First-principles data

Q: What does HSE06 on r²SCAN+rVV10 geometries give for antipolar Pbca Hf$_{0.5}$Zr$_{0.5}$O$_{2}$ with a cation-site La fraction of 6.25% and O-site vacancy fractions of 1.56% compensating plus 3.12% uncompensated (relaxed lattice parameters and positions (zero stress), one Hf$_{15}$Zr$_{15}$La$_{2}$O$_{61}$ SQS, no configurational averaging) (remark: not checked against measurements)?
A: The highest filled level relative to the polar Pca21 phase's (aligned at the anions) is 0.12 eV and the lowest empty level relative to the polar Pca21 phase's (aligned at the anions) is 0.20 eV.

Q: What does harmonic transition-state theory on RPBE//rev-vdW-DF2 give for dissociation of adsorbed Si$_{2}$Cl$_{6}$ into 2 adsorbed SiCl$_{3}$ on the Si-terminated NbSi$_{2}$(10$\bar{1}$2) surface precovered with 13.7 Si per nm² (supercell area of 1.53 nm²) (remark: the layer has a lower arrangement that the search missed; DFT didn't follow the whole path; may be too fast, as any rise to the separated fragments isn't counted)?
A: The log10 of the reaction probability per collision from the gas (300 °C) is -16.5.

Q: What does ωB97X-D3(BJ) give for the product complex of the gas-phase protolysis Rh(acac)(cod) + HN(CH3)2 → Rh(N(CH3)2)(cod) + Hacac (singlet; Hacac: acetylacetone (enol), acac: acetylacetonate, cod: 1,5-cyclooctadiene)?
A: The Rh-O distance (bond that the reaction breaks) is 2.20 Å, the Rh-O Mayer bond order (bond that the reaction breaks) is 0.15, the H-N distance (bond that the reaction breaks) is 4.05 Å, the H-N Mayer bond order (bond that the reaction breaks) is 0.00, the Rh-N distance (bond that the reaction forms) is 2.02 Å and the Rh-N Mayer bond order (bond that the reaction forms) is 0.58.

Q: What does DFT-PBEsol give for hcp Ru (10$\bar{1}$2)[1$\bar{2}$10] symmetric tilt grain boundary containing Rh (one solute per 0.69 nm² of boundary area) (remark: only its sign in r2SCAN was checked against measurements)?
A: The Rice-Wang change in the work of separation per solute atom (negative if embrittling) (solute left where the cleavage finds it) is -0.08 eV.